Calculated properties

With HSE06, we obtain for a (100) slab of BeHg3Te4 [#121] (12.6 Å thick film) (remark: doubtful: the cells may differ in a second way, such as a distortion that only some of them made, so their differences needn't come from the stated change) an ionization energy of 5.39 eV.
Calculations on a (010) slab of SrWGaO5 [#15] (9.1 Å thick film) with HISS yield a calculated band gap of 3.10 eV.
With r2SCAN, we obtain for Y7ScSi8 [#25] (pair in the middle configuration) an electronic DOS in a window of about ±0.4 eV centered on the Fermi energy of 0.494 states/eV per atom and a defect–defect interaction energy (negative if attractive) of -0.043 eV.
With PBEsol, we obtain for Ni4In2Sn5Bi [P-42m] a mean atomic volume of 20.1 Å3/atom.
Calculations on ordered Hg0.25Zn0.75Se [#31] with PET-OMat-S (machine-learned potential) yield an E_form of -0.57 eV per atom.
Calculations on W2Mo5 [I4/mmm] with PET-MAD-S 1.6 (machine-learned potential) yield a K0 of 198 GPa.
With LDA, we obtain for a (001) slab of VW2 [#139] (9.2 Å thick film) an E_vac − EF of 3.88 eV.
Calculations on the neutral silver vacancy (VAg) (site 2 of 4) in Ag9Al2Sn [#123] (24-atom supercell, elemental reference states) with WC (remark: doubtful: it includes the strain energy of another functional's geometry) yield a defect formation enthalpy ΔHf of 1.06 eV.
With PBEsol, we obtain for Cd6Hg2PS7 [#35] (pair in the middle configuration) (remark: doubtful) a total spin moment per cell of 0.428 μB and a largest atomic spin magnetic moment of 0.080 μB.
With HISS, we obtain for the (100) surface of GdNiO3 [Pnma] (5.5 Å film) (remark: doubtful: this k-mesh is coarse for a metal) an ionization energy of 7.48 eV.
With HSE06, we obtain for a chromium substitutional on molybdenum (CrMo) in Ta6NbMo [#65] (substitution level 1/4) an electronic DOS in a window of about ±0.4 eV centered on the Fermi energy of 1.007 states/eV per atom.
With PET-OMAD-S (machine-learned potential), we obtain for a chlorine substitutional on tellurium (ClTe) (6-fold site) in Nb3Te4 [#176] (substitution level 1/16) a substitution energy E_sub of 0.26 eV.
With SOGGA, we obtain for a (10-11) slab of Fe4Ni [#166] (8.4 Å thick film) a net magnetic moment μ of 2.32 Bohr magnetons per atom.
Calculations on a sheet of Pt4S2Se3Te3 [Cm] (1 layer) with rVV10 yield an E_form of -0.26 eV per atom.
With SG4, we obtain for epsilon-FeSi-type NiSi an electronic DOS in a window of about ±0.4 eV centered on the Fermi energy of 0.359 states/eV per atom.
With PBEsol, we obtain for a lithium substitutional on magnesium (LiMg) in CaMg2Y3 [#123] (substitution level 1/8) a cell parameter a of 3.742 Å, a unit-cell parameter c of 12.55 Å, an average of the 8 shortest interatomic distances from the doping site of 3.213 Å and a lattice volume change on a per-atom basis of -0.421 %.